DFT results

1. CH2 adsorbed on bare Ir(111), coverage 0.98 per nm², intact: vdW-DF2 (remark: at best metastable, as a reacted form is lower in r2SCAN+rVV10) shortest bond length between an C atom of the adsorbate and an Ir atom of the surface 2.11 angstrom